DFT results

outward diffusion of N at the Si-terminated tetragonal WSi2(112) surface (the most weakly bound atom of an adsorbed layer of 9.7 N atoms/nm² (8 per cell), with the others left on the surface, from its most stable site up to 2.15 Å deep to that on the surface) was studied in RPBE + harmonic transition-state theory on rescaled rev-vdW-DF2 geometries and vibrations (remark: not checked against measurements; the layer reconstructs the surface, and other reconstructions may be lower; the highest saddle may be that of a move along the surface), where its rate constant at 200 °C expressed as log₁₀(k/s⁻¹) equals 3.0, its rate constant at 300 °C expressed as log₁₀(k/s⁻¹) equals 4.8 and its rate constant at 400 °C expressed as log₁₀(k/s⁻¹) equals 6.1.
Within r²SCAN on PBEsol geometries, random substitution of cobalt by silver in cobalt disilicide [Fm-3m] (concentration 36% on the cobalt sublattice, 12.1 per 100 sites overall) is found to have a DOS at E_F of 0.25 states/(eV atom).
A freestanding 2.92-nm-thick (110)-oriented thin film of platinum dialuminide [Fm-3m] (14-layer slab at 300 K, current in the [001] direction) was studied in PBEsol + non-self-consistent spin-orbit coupling on rescaled r²SCAN geometries (remark: not checked against measurements), where its conductance per unit width in the ballistic limit equals 21.5 G₀/nm, its ballistic conductance per unit cross-sectional area equals 0.571 ×10¹⁵ S/m², its Sharvin conductance per unit area relative to the bulk value equals 0.657 and its conductivity normalised by its bulk value at the same constant τ equals 0.443.
Within r²SCAN+rVV10, the etch step COF2(g) → COF (on 1 Ga and 1 O) + F (on 2 Zn), with the surface's O-Ga and In-O formed (COF2 breaking its C-F bond) on amorphous InGaZnO4 with no adsorbates or capping groups (1.16 nm² slab model) (remark: one patch of a glass that a learned potential made) is found to have a ZPE correction to the reaction energy (separated reactants → product) of 0.06 eV.
The removal of one surface atom as CCl2(g) on diamond(100)-(2×1), with one H on each dimer atom, after replacing 11.9 H per nm² by Cl (A = 1.01 nm² per surface cell) was studied in rev-vdW-DF2//r²SCAN+rVV10 (remark: not checked against measurements; an upper bound), where its removal energy of the most easily removed site found, with surface species providing any ligands equals 5.40 eV.
a shorted capacitor of wurtzite Al0.67Sc0.33N (0001) on Al(111) and under Ru(0001) (8 cation planes thick, ordered alloy with zigzag chains of the rarer cation, fcc Al and hcp Ru strained to fit the film, abrupt single-domain model, at the top electrode) was studied in RPBE on r²SCAN+rVV10 geometries (remark: the same calculation in r2SCAN+rVV10 missed its lab check; an electrode reconstructed; includes any change in the interface's bonding), where its ΔΦ_B for electrons (P away from electrode − P toward electrode) equals -0.50 eV.
Within HSE, N substituting for O together with added F near the amorphous SiO2/amorphous InGaZnO4 interface (structural model 2) (1.5 Å deep in a-InGaZnO4, measured from interface 1) (remark: one site in one model; this method missed its lab check) is found to have an A_iso(14N) of the atom with the highest spin population, q = -1 of 32.3 MHz.
The W_i defect in zinc-blende gallium arsenide (charge +3, spin 3/2, about Td symmetry, nucleus: Ga with 4 As at 2.44 to 2.47 Å, 6.23 Å from the atom with the most spin, mean of 12 alike) was studied in HSE (remark: the isotropic part lacks core polarization), where its principal value of A(⁶⁹Ga) closest to zero equals 1.30 MHz, its ⁶⁹Ga A-tensor eigenvalue of intermediate magnitude equals 1.35 MHz and its ⁶⁹Ga A-tensor eigenvalue of largest magnitude equals 1.74 MHz.